Q: What does SCAN+rVV10 give for Li substituting for Si in stishovite (SiO2) (space group P42/mnm) (1 in 8) (remark: doubtful: the moment doesn't fit the electron count, so bands are partly filled on this k-mesh)?
A: The net spin moment of the cell is 2.87 μB and the largest spin moment on one atom is 0.304 μB.

Task: estimate the HSEsol result for Sc substituting for Cr (Sc_Cr) in orthorhombic CrMnO4 (space group #63) (1 in 6) (remark: not the ground state).
Answer: net spin moment of the cell 27 μB and largest spin moment on one atom 4.188 μB

Q: What does r2SCAN give for Cr substituting for Se (Cr_Se) in orthorhombic ClEuO3Se (space group #62) (1 in 4)?
A: The net spin moment of the cell is 26 μB.

Q: What does N12 give for Sb substituting for S in Ag2Cu2TiS4 (space group I-42m) (1 in 16) (remark: doubtful)?
A: The net spin moment of the cell is 0.337 μB and the largest spin moment on one atom is 0.044 μB.

Task: estimate the r2SCAN+rVV10 result for O substituting for Cl (O_Cl) in cubic AgCl6CoRb2 (space group #225) (1 in 24) (remark: doubtful: the run may have ended in a false, metastable or unconverged electronic or spin state).
Answer: net spin moment of the cell 9 μB and largest spin moment on one atom 2.273 μB

Task: estimate the PBEsol result for Nb substituting for Si (6-fold site) in γ-Si3N4 (space group Fd-3m) (4.17% Nb).
Answer: net spin moment of the cell 1 μB and largest spin moment on one atom 0.475 μB

Task: estimate the PBEsol result for a neutral Zn vacancy in VCo5Zn2 (space group I4/mmm) (32-atom cell) (remark: doubtful).
Answer: net spin moment of the cell 0.937 μB

Task: estimate the HSE06 result for a neutral Te-on-Mn antisite in a sheet of TaMnTe2 (32-atom cell) (remark: doubtful: the k-mesh, or the interpolation on it, may be too coarse).
Answer: net spin moment of the cell 15.04 μB

Task: estimate the PBEsol result for a neutral P vacancy (V_P) (site 1 of 4) in rhombohedral ordered In0.2Al0.8P0.8Sb0.2 (space group #160) (40-atom cell) (remark: doubtful).
Answer: net spin moment of the cell 0.333 μB and largest spin moment on one atom 0.039 μB

Q: What does HSE06 give for Ta substituting for Zr (Ta_Zr) in trigonal O6SrTeZr (space group #149) (1 in 6) (remark: doubtful)?
A: The net spin moment of the cell is 0.500 μB and the largest spin moment on one atom is 0.170 μB.

Task: estimate the r2SCAN+D3(BJ) result for Zn substituting for Li in LiSr2SiO4F (space group P21/m) (1 in 4).
Answer: net spin moment of the cell 1 μB and largest spin moment on one atom 0.147 μB

Task: estimate the PBEsol result for Mg substituting for Cu (Mg_Cu) (site 1 of 2) in monoclinic Cu2NiO4Sn (space group #10) (1 in 8) (remark: doubtful: the moment doesn't fit the electron count, so bands are partly filled on this k-mesh).
Answer: net spin moment of the cell 7.722 μB and largest spin moment on one atom 1.504 μB

Q: What does LDA give for a neutral Mn vacancy (V_Mn) in rhombohedral Cl3MnNa (space group #148) (30-atom cell)?
A: The net spin moment of the cell is 23 μB and the largest spin moment on one atom is 4.303 μB.

Q: What does PBEsol give for Se substituting for Ga (Se_Ga) in tetragonal Ga2S2Te (space group #109) (1 in 12)?
A: The net spin moment of the cell is 1 μB and the largest spin moment on one atom is 0.153 μB.

Q: What does GAM give for a neutral Li vacancy (V_Li) (site 2 of 2) in triclinic FeLiO3 (space group #1) (30-atom cell) (remark: not the ground state)?
A: The net spin moment of the cell is 17 μB and the largest spin moment on one atom is 2.492 μB.

Task: estimate the r2SCAN result for neutral antisite Ni on the In sublattice (Ni_In) in cubic InLiNiZr (space group #216) (32-atom cell).
Answer: net spin moment of the cell 3 μB and largest spin moment on one atom 1.140 μB

Task: estimate the BEEF-vdW result for a neutral N interstitial defect (N_i) in cubic InTi3 (space group #225) (32-atom cell) (remark: doubtful).
Answer: net spin moment of the cell 14.67 μB

Q: What does rVV10 give for Ge substituting for P (Ge_P) in trigonal F2O6P2Ti (space group #147) (1 in 6) (remark: doubtful: the moment doesn't fit the electron count, so bands are partly filled on this k-mesh)?
A: The net spin moment of the cell is 0.569 μB and the largest spin moment on one atom is 0.033 μB.

Q: What does r2SCAN+rVV10 give for Zn substituting for Cu (Zn_Cu) in tetragonal spinel Cu2GeO4 (1 in 8) (remark: not the ground state)?
A: The net spin moment of the cell is 7 μB and the largest spin moment on one atom is 0.700 μB.

Task: estimate the r2SCAN result for C substituting for N in ScInN2 (space group P-4m2) (1 in 16).
Answer: net spin moment of the cell 1 μB

Task: estimate the DD-RSH-CAM result for a neutral Al vacancy (V_Al) (site 1 of 3) in trigonal Al3As6GaIn2 (space group #156) (36-atom cell) (remark: doubtful).
Answer: net spin moment of the cell 1 μB

Q: What does rVV10 give for As substituting for Se (next to 3 Bi) in Ca2Bi2Se5 (space group P-3m1) (5% As) (remark: doubtful: the moment doesn't fit the electron count, so bands are partly filled on this k-mesh)?
A: The net spin moment of the cell is 0.553 μB and the largest spin moment on one atom is 0.130 μB.

Q: What does r2SCAN+D3(BJ)-ATM give for a neutral O vacancy (V_O) (site 4 of 7) in triclinic O7Ta2Th (space group #2) (40-atom cell) (remark: doubtful: the moment doesn't fit the electron count, so bands are partly filled on this k-mesh)?
A: The net spin moment of the cell is 0.667 μB and the largest spin moment on one atom is 0.079 μB.

Task: estimate the PBEsol result for Cu substituting for Zn (Cu_Zn) (site 1 of 2) in trigonal CdHgSe3Zn (space group #156) (1 in 6) (remark: doubtful: the moment doesn't fit the electron count, so bands are partly filled on this k-mesh).
Answer: net spin moment of the cell 0.709 μB and largest spin moment on one atom 0.165 μB

Q: What does LDA give for vanadium substituting for Ag in wurtz-stannite Ag2CdGeS4 (1 in 8)?
A: The net spin moment of the cell is 3.926 μB and the largest spin moment on one atom is 2.870 μB.

Task: estimate the r2SCAN result for a neutral O vacancy (V_O) (next to 1 As and 1 Mn) in monoclinic AsH2MnO5 (space group #15) (36-atom cell) (remark: not the ground state).
Answer: net spin moment of the cell 16 μB and largest spin moment on one atom 3.464 μB

Task: estimate the PBEsol result for Pt substituting for Rh (Pt_Rh) in rhombohedral BiF6Rh (space group #148) (1 in 4).
Answer: net spin moment of the cell 1 μB and largest spin moment on one atom 0.568 μB

Task: estimate the r2SCAN+D3(BJ) result for a neutral Cu interstitial defect (Cu_i) in rhombohedral La3O3S (space group #148) (28-atom cell) (remark: doubtful: the run may have ended in a false, metastable or unconverged electronic or spin state).
Answer: net spin moment of the cell 0.125 μB and largest spin moment on one atom 0.028 μB

Q: What does PBEsol give for Nb substituting for Ta in Ta2VO6 (space group P42/mnm) (1 in 8) (remark: not the ground state; doubtful: the moment doesn't fit the electron count, so bands are partly filled on this k-mesh)?
A: The net spin moment of the cell is 11.5 μB and the largest spin moment on one atom is 1.907 μB.

Task: estimate the r2SCAN+rVV10 result for Au substituting for Mg (Au_Mg) in orthorhombic MgSe2TeZn2 (space group #44) (1 in 5).
Answer: net spin moment of the cell 1 μB and largest spin moment on one atom 0.191 μB

Task: estimate the r2SCAN+D3(BJ) result for Br substituting for F (Br_F) (site 1 of 5) in monoclinic F11Hf2NaV (space group #12) (1 in 22).
Answer: net spin moment of the cell 6 μB and largest spin moment on one atom 2.429 μB

Task: estimate the mBEEF result for Pd substituting for Li in ilmenite-type LiNbO3 (space group R-3) (1 in 8).
Answer: net spin moment of the cell 1 μB and largest spin moment on one atom 0.860 μB